Calculated properties

Within r²SCAN, Ti3Te2Se2 [C2/m, #12] is found to have a total spin moment M_spin with spin–orbit coupling (SOC) of 0.51 μB per formula unit. Al4SiO8 [C2/m, #12] was studied in r²SCAN shifted to the HSE06 gap, where its direct optical absorption onset E_onset at 1 μm⁻¹ equals 7.43 eV, its calculated energy difference ΔE (absorption onset minus band gap) equals 0.80 eV, its direct optical absorption onset E_onset at 10 μm⁻¹ equals 8.17 eV, its absorption coefficient at 589 nm from direct transitions equals 0.00 per μm and its ideal PCE at 0.5 μm absorber thickness (direct transitions only) equals 0.0 %. La4SbTe2S [P2/m] was studied in r²SCAN+rVV10, where its calculated E_gap equals 0.00 eV. Within r²SCAN+U, MgMn4O8 [Imm2] is found to have a 3d-projected electron count per Mn site in the occupied bands of 4.8, a mean energy of the filled manganese 3d states measured from the valence band edge of -4.51 eV, a 2p-projected electron count per O site in the occupied bands of 5.0 and a mean energy of the filled oxygen 2p states measured from the valence band edge of -4.00 eV. Within r²SCAN, V4SiSe4S4 [F-43m, #216] is found to have a valence-band separation Ev1 − Ev2 within the VBM spin channel of 0.00 eV. Within r²SCAN+rVV10, indium(III) telluride [C2/m, #12] is found to have a hole DOS effective mass of 1.5 m0, an effective density of states at the valence band edge at room temperature of 4.4e+19 per cm³ and an energy separation between the two highest valence bands of 0.00 eV. Within r²SCAN+rVV10, rubidium lithium magnesium chloride (RbLiMg2Cl6) [C2/c, #15] is found to have an energy above the convex hull of 110 meV per atom, a cohesive energy per atom of 3.53 eV atom⁻¹ and a mass density of 2.08 g cm⁻³. Within r²SCAN, iron nickel silicide (Fe2Ni5Si) [Pbam, #55] is found to have an iron 3d density of states at the Fermi energy per eV per iron atom of 1.04, a nickel 3d density of states at the Fermi energy per eV per nickel atom of 0.67 and a silicon 3p density of states at the Fermi energy per eV per silicon atom of 0.28. Within r²SCAN+rVV10, lanthanum zinc chloride (LaZnCl5) [C2/c, #15] is found to have an energy separation between the two highest valence bands of 0.00 eV. BaPdGe3 [Cmcm] was studied in r²SCAN, where its Drude plasma frequency equals 4.76 eV, its rms Fermi velocity ⟨v_F²⟩^(1/2) equals 7.61 ×10⁵ m/s, its ρλ equals 18.0 ×10⁻¹⁶ Ω m², its ωp,min equals 3.24 eV, its maximum plasma frequency equals 5.41 eV and its best-axis ρλ equals 14.6 ×10⁻¹⁶ Ω m². Within r²SCAN, BaPdIn2Sn [I4mm] is found to have an electric field gradient Vzz at Ba of 6.02 ×10²¹ V/m², an asymmetry parameter η of the Ba EFG tensor of 0.00, a Ba quadrupolar coupling magnitude of 34.3 MHz, a highest Ba NQR frequency of 17.2 MHz, an electric field gradient Vzz at In of 10.7 ×10²¹ V/m² and an asymmetry parameter η of the In EFG tensor of 0.07. Within r²SCAN, zirconium nickel phosphide (Zr9Ni2P4) [P4/mbm, #127] is found to have an absorption cross section per unit volume of a small sphere in water from 400 to 700 nm of 15 μm²/μm³ and an absorption cross section per unit volume of a small sphere in water from 700 to 1350 nm of 5.8 μm²/μm³. Within r²SCAN, NbNiRhPt [I-4m2] is found to have a perceptual lightness L* of 81, a CIE 1976 a* coordinate of -2, a b* value of -1 and a C* value in CIELAB color space of 2. V4SnC2S [P-6m2] was studied in r²SCAN, where its heat of formation equals -0.64 eV atom⁻¹. the Zr-Cd-In compound Zr2CdIn [Cmmm, #65] was studied in r²SCAN, where its ρ × λ (worst axis) equals 23.9 ×10⁻¹⁶ Ω m². Within r²SCAN, the La-Ga-Al compound LaGa2Al2 [P4/nmm, #129] is found to have an imaginary dielectric function ε2 (interband only) at 3 eV of 21 and an imaginary dielectric function ε2 (interband only) at 5 eV of 6.4. the V-Ga-Al compound VGa2Al [I-4m2, #119] was studied in r²SCAN, where its heat of formation equals -0.27 eV atom⁻¹. Within r²SCAN, Ag5Au4Zn2 [P2/m] is found to have a Drude plasma frequency of 6.14 eV, an rms Fermi velocity ⟨v_F²⟩^(1/2) of 9.65 ×10⁵ m/s, a ρλ of 13.7 ×10⁻¹⁶ Ω m², an ωp,min of 5.56 eV, a maximum plasma frequency of 6.55 eV and a best-axis ρλ of 10.9 ×10⁻¹⁶ Ω m². lithium nickel scandium fluoride (LiNiScF6) [P4_2nm, #102] was studied in r²SCAN+U, where its on-site magnetic moment m_Ni equals 1.76 Bohr magnetons. Within r²SCAN+U+rVV10, manganese hafnium chloride (MnHfCl6) [R-3, #148] is found to have a net magnetization of 0.00 Bohr magnetons per atom. Ca2Cu(PO4)2 [P-1, #2] was studied in r²SCAN, where its me* (DOS) equals 11 m0, its Nc at room temperature equals 9.3e+20 per cm³, its energy offset of the next same-spin conduction band equals 3.61 eV, its energy separation to the opposite-spin conduction band minimum equals 2.95 eV, its effective mass of holes equals 11 m0 and its hole DOS effective mass equals 8.2 m0. C17H9Cl2NO3Zn [P-1] was studied in r²SCAN + spin-orbit coupling, where its r2SCAN Eg w/ SOC equals 1.67 eV. the V-W-Co-Ir compound VWCoIr [Pmmm, #47] was studied in r²SCAN, where its maximum local spin magnetic moment μ_spin within a sphere equals 1.00 Bohr magnetons. Within r²SCAN+rVV10 shifted to the HSE06 gap, copper molybdenum selenide (Cu2MoSe4) [I-42m, #121] is found to have a refractive index in the long-wavelength limit of 3.03, an ε∞ of 9.15, a refractive index at 589 nm of 4.21, a birefringence Δn at long wavelengths of 0.231, a birefringence at 589 nm of 0.149 and a direct optical absorption onset E_onset at 1 μm⁻¹ of 1.82 eV.